- bare monoclinic HfO2(001), N atom (bonded to 2 C and Si, and to Hf of the surface) of intact adsorbed SiMe3(NMe2), coverage 0.95 per nm²: r²SCAN on r²SCAN+rVV10 geometries (remark: the surface is metastable, as it has a lower form; a bond of the surface opens) ground-state q_Bader(N) -1.46 e, Bader atomic charge q(N) in the core-hole final state, hole charge counted -1.30 e, Bader electrons gained by the adsorbate upon core-hole creation (overestimates the charge transfer) 0.18
- BaTiO3 in the perovskite structure with 4 La and 4 Sc substituting for Ba and Ti, respectively, per 8 f.u., one quasi-random cell, stress-free: DFT-LDA (remark: not checked against measurements) ΔE vs. 0.5 BaTiO3 (perovskite) + 0.5 LaScO3 (perovskite) 66.6 meV per formula unit
- first transition state in the aqueous cleavage of the Si-Si bond of SiH3-SiH3 (a cluster model of silicon) by water, 6 further explicit waters, in pure water, associative path; at this point: Si-O forms and 2 H transfers: ωB97M-V/SMD//B3LYP-D4 Wiberg index of the scissile Si–Si bond to the leaving group 0.99, IAO atomic charge at the Si centre 0.46 e, charge of the departing Si atom in the intrinsic atomic orbital basis 0.36 e, Wiberg bond index (WBI) for the incipient Si–O bond 0.20
- Ge(111):H (1 H per top Ge), etch step (*Ge)GeH(OH)2 → *GeH + Ge(OH)2(g) (Ge(OH)2 leaving), 1.25 nm² cell: r²SCAN+rVV10 ΔZPE‡ -0.07 eV, zero point correction to the reaction energy (separated products) -0.04 eV